Simulation summary

crystal	symmetry	case	theory	remark	result	measured
Y3TiO6	P2_1/c, monoclinic	-	r2SCAN+U	the magnetic order is undecided	net magnetic moment μ 0.10 μB per atom	-
cubic perovskite PbVO3	-	-	r2SCAN	-	B0 201 GPa	-
Fe3CoB3	Pnma	-	r2SCAN	-	ρ 7.21 g cm⁻³; formation energy with respect to competing phases 27 meV per atom; cohesive energy Ec 5.56 eV/atom; total DOS at the Fermi energy 0.47 per eV per atom	-
Fe3O4	R-3m	-	r2SCAN	-	net magnetic moment μ 0.57 μB per atom	Fe3O4 (inverse spinel, Fd-3m): saturation moment per atom = 0.586 μB (low temperature)
Au3P2	Cmcm, orthorhombic	spin polarization neglected	r2SCAN+rVV10	-	enthalpy of formation 0.02 eV/atom	-
CoHfO3	Pnma, orthorhombic	-	r2SCAN+U	-	largest atom-resolved magnetic moment 2.53 μ_B; saturation magnetization 0.00 T; energy advantage of parallel spin alignment over the best alternative arrangement -30 meV per magnetic atom	-
Mn2RuSn	Pmmn, orthorhombic	-	r2SCAN	-	net magnetic moment μ 0.00 μB per atom	-
Ir3WO8	Immm, orthorhombic	-	r2SCAN	the magnetic order is undecided	largest atom-resolved magnetic moment 0.30 μ_B; saturation magnetization 0.11 T; magnitude of the spin polarisation P at the Fermi energy 58 %; energy advantage of parallel spin alignment over the best alternative arrangement 1.1 meV per magnetic atom	-
CuMgFeO3	P2_1/c, monoclinic	-	r2SCAN+U	-	largest atom-resolved magnetic moment 3.99 μ_B; saturation magnetization 0.00 T; energy advantage of parallel spin alignment over the best alternative arrangement -15 meV per magnetic atom	-
Fe11O16	Pm	-	r2SCAN+U	-	shear elastic modulus 66 GPa; E 174 GPa	-
MnMo3N2	Imm2, orthorhombic	double counting: following, bands: r2scan, kelvin: 600	r2SCAN+DMFT at 600 K, paramagnetic	-	DMFT spectral gap in the paramagnetic state 0.0 eV; long-lived local magnetic moment (DMFT) 2.26 μ_B; DMFT local moment μ_loc (instantaneous) 2.88 μ_B	-
Fe2PdS4	Cmmm	-	r2SCAN+rVV10	-	net magnetic moment μ 0.13 μB per atom	-
SbO(AsO4)	C2/c, monoclinic	-	r2SCAN+rVV10	-	ρ 4.97 g cm⁻³; formation energy with respect to competing phases -51 meV per atom; cohesive energy Ec 4.30 eV/atom	-
NiBe2	P4/mmm, tetragonal	-	r2SCAN	-	net magnetic moment μ 0.00 μB per atom	-
Bi6O4(SO4)S4	P-1, triclinic	spin polarization neglected	r2SCAN+rVV10	-	computed minimum vertical gap between the valence and conduction bands 1.14 eV	-
B5AsN4	P21	-	r2SCAN+rVV10	-	net magnetic moment μ 0.00 μB per atom	-
ordered Mg0.5Cd0.5S	Pna2_1, orthorhombic	-	r2SCAN+rVV10	-	enthalpy of formation -1.22 eV/atom	-
TlMnO3	Pnma, orthorhombic	-	r2SCAN	-	B0 179 GPa	-
AgHg2GaTe4(001) slab	I-42m, tetragonal	-	r2SCAN+rVV10	-	ionisation energy 5.25 eV	-
Sr2Be3Al2B2O11	I-4m2, tetragonal	spin polarization neglected	r2SCAN	-	enthalpy of formation -2.93 eV/atom	-
Rh5AuC4	P-3m1, trigonal	-	r2SCAN	-	net magnetic moment μ 0.00 μB per atom	-
AlNbIrTe5	P2_1/m, monoclinic	-	r2SCAN+rVV10	-	enthalpy of formation -0.41 eV/atom	-
MnRh3Sb4	P6_3/mmc, hexagonal	-	r2SCAN+rVV10	-	largest atom-resolved magnetic moment 3.92 μ_B; saturation magnetization 0.00 T; magnitude of the spin polarisation P at the Fermi energy 0.00 %; energy advantage of parallel spin alignment over the best alternative arrangement -27 meV per magnetic atom	-
V2Pd2N	R-3m	-	r2SCAN	-	volume per atom 12.1 Å³ per atom	-